First-principles data

- CdSe₂Zn (Pmn2₁): WC hole effective mass mh* harmonically averaged over directions 0.177 mₑ